r²SCAN+rVV10 gives the etch step *Ga + *OH + HF(g) + H2O(g) → *Ga-F + H2O(g) + H2O(g) (HF turning OH into H2O, with H2O as the proton's relay) on hydroxylated (010) surface of β-Ga2O3, with terminal and bridging OH at 5.8 and 5.8 nm⁻² respectively (simulation box with 1.37 nm² in-plane area) a zero-point correction to the co-adsorption energy of both molecules before reaction of 0.18 eV and a zero-point correction to the reaction energy (from the separated reactants to the separated products) of 0.00 eV.